First-principles data

1. cristobalite-type boron phosphate in No. 82: RPA on RPBE's orbitals, for r²SCAN+rVV10's lowest face surface energy in the random phase approximation 0.88 J/m^2